Computed values

cubic ordered Sr0.5Ca0.5Ti0.5Zr0.5O3 (space group No. 216), on the lattice of SrCaHfZrO6 | HSE06 | calculated smallest direct gap: 3.732 eV
monoclinic ordered Mg0.5Zn0.5O (space group No. 12), at 2.5 GPa | SevenNet-0 (machine-learned potential) | volume: 9.8 Å³ per atom